Simulation summary

ordered Cd₀.₅Zn₀.₅Ga₂O₄ in F4̄3m, #216 was studied in RPBE, where its calculated minimum vertical band gap equals 1.833 eV.
Within RPBE, CaInAs in P3m1, #156 (remark: doubtful: the gap is so narrow that the bands may be inverted) is found to have a conduction-band effective mass of 0.25 m₀.
wurtzite GaAs in P6₃mc, #186 ((0001) biaxial strain, ε = +2.4%) was studied in DFT (LDA), where its strain energy equals 13.38 meV per atom and its average in-plane stress (tensile positive) equals 3.829 GPa.
A freestanding sheet of ordered SnS₁.₅Se₀.₅ was studied in WC, where its hole effective mass mh* harmonically averaged over directions equals 0.456 m₀.
A freestanding sheet of BiSb₃Te₆ (biaxial in-plane strain ε = +1.5%) was studied in DFT-PBEsol, where its strain energy equals 2.887 meV per atom and its mean in-plane stress (σxx + σyy)/2 (negative in compression) equals 1.083 N/m.
Within DFT-r2SCAN, CrPtS₄ in P2/m, #10 ((100) biaxial strain, ε = +3%) is found to have a magnetic moment of 0.44 μB/atom.
Within PBE+D3(BJ), ordered Hf₀.₂Ti₀.₈Se₂ in P3̄m1, #164 (external pressure of 1.5 GPa) is found to have a relative volume change of -3.200 %.
Within DFT-PBEsol, Sn2HfS6 in P-3m1 (-1% biaxial strain in the (0001) plane) is found to have a calculated electronic band gap of 1.00 eV.
InGa₅N₆ in Cm, #8 was studied in GFN1-xTB (tight binding), where its mean atomic volume equals 13.6 Å3/atom.
In₃BN₄ in Cmc2₁, #36 was studied in DFT-PBE (remark: doubtful: the gap is so narrow that the bands may be inverted), where its hole effective mass mh* harmonically averaged over directions equals 1.223 m₀.
Within RPBE, MgZn₆O₇ in Cm, #8 ((001) biaxial strain, ε = +1.5%) is found to have a hole effective mass mh* harmonically averaged over directions of 0.586 m₀.
Within PET-OMAD-S (machine-learned potential), ZnGeAs₂ in R3m, #160 (strained +3.6% in shear between [11̄00] and [0001]) is found to have a strain energy of 2.288 meV per atom and a τ of 0.902 GPa.
Within DFT-r2SCAN, HfSi₃C₂Ge₂ in Cmm2, #35 is found to have a ΔEf of 0.15 eV per atom.
Within SevenNet-0 (machine-learned potential), Ti₂MoN₃ in P3̄m1, #164 is found to have an incompressibility of 291 GPa.
GaAlPSb in R3m (+3% biaxial strain in the (10-10) plane, other dimensions held) was studied in DFT-PBEsol, where its lowest zone-centre optic mode frequency (negative when imaginary) equals 72.22 cm-1.
Within r²SCAN+D3(BJ)-ATM, LaSc₂LuO₆ in R3, #146 is found to have a lowest zone-centre optic mode frequency (negative when imaginary) of 110.8 cm-1.